Simulation summary

crystal; symmetry; method; result
orthorhombic Rb2Mg5P4; Cmcm; DFT-r2SCAN; "hole mass along the a-axis 0.62 m₀; hole effective mass along [001] 0.78 m₀; hole effective mass along b 1.7 m₀"
Na2PbHfCl8; P2/m; r2SCAN+rVV10; "mean Bader effective charge QB of Na 0.89 e; mean Bader effective charge QB of Pb 1.37 e; mean Bader effective charge QB of Hf 2.51 e; mean Bader effective charge QB of Cl -0.71 e"